Simulation summary

hexagonal GaN, Cd_Ga-Sc_Ga, charge -1, atom: Cd with 4 N at 2.18 Å, part of the defect by DFT (r2SCAN) -> ground-state Bader charge of Cd 0.97 e
cubic InP (F-43m, cubic), Cd_In-P_In, charge -1, atom: Cd with 4 P at 2.53 to 2.63 Å, part of the defect by DFT (r2SCAN) -> ground-state Bader charge of Cd 0.61 e